HSE06@PBE gives tetragonal ZrO2 (under biaxial strain of -1.5% in the (001) plane) a theoretical band gap E_g of 6.17 eV. When unstrained ZrO2 (tetragonal, P42/nmc) is measured, the band gap is 5.8 eV.

PBEsol gives NiAs-type VP (space group P6_3/mmc) a theoretical band gap E_g of 0.00 eV.